Simulation summary

MnAl6Ga2 (P-62m) was studied in MACE-MPA-0 (machine-learned potential), where its lowest optical-branch frequency at the BZ center (negative for an imaginary mode) equals 91.38 cm-1. MgCdCu2Te4 (I-4m2) was studied in hybrid DFT (HSE06) (remark: doubtful: it includes the strain energy of another functional's geometry), where its heat of formation equals -0.25 eV per atom. C14H12Ag2F6N4O4 (P-1) was studied in rVV10, where its heat of formation equals -0.58 eV per atom. YScAu2Si2 (P3m1) was studied in DFT (r2SCAN), where its heat of formation equals -0.86 eV per atom.